Task: estimate the HSE06 result for neutral F_i in orthorhombic ordered In0.75Al0.25As0.5Sb0.5 (Amm2) (32-atom cell, from the pure elements) (remark: doubtful: it includes the strain energy of another functional's geometry).
Answer: defect formation energy -2.87 eV

Task: estimate the r2SCAN result for neutral v_Ta in cubic Ta3In (Pm-3n) (32-atom cell, Ta-rich).
Answer: defect formation energy 1.92 eV

Q: What does PET-OMAD-S (machine-learned potential) give for neutral v_Os in orthorhombic OsGa2 (Fddd) (36-atom cell, Ga-rich)?
A: The defect formation energy is 0.71 eV.

Q: What does r2SCAN give for neutral Ga_i in triclinic MgAu8Ga2 (P-1) (33-atom cell, from the pure elements)?
A: The defect formation energy is 0.69 eV.

Task: estimate the r2SCAN+D3(BJ) result for a neutral Sn vacancy (site 2 of 3) in Sr2Zn5Sn3 (P4mm) (30-atom cell, from the pure elements).
Answer: defect formation energy 1.20 eV

Q: What does r2SCAN+rVV10 give for neutral v_S (site 6 of 7) in trigonal ZrMo3S7Te (P3m1) (36-atom cell, from the pure elements) (remark: doubtful: it includes the strain energy of another functional's geometry)?
A: The defect formation energy is 3.60 eV.

Q: What does PET-MAD-S 1.6 (machine-learned potential) give for a neutral H interstitial in PdAu3 (Pmm2) (32-atom cell, Pd-rich)?
A: The defect formation energy is 0.16 eV.

Q: What does r2SCAN+SOC give for a neutral H interstitial in Y2SnC (R-3m) (28-atom cell, from the pure elements) (remark: doubtful: it includes the strain energy of another functional's geometry)?
A: The defect formation energy is -0.24 eV.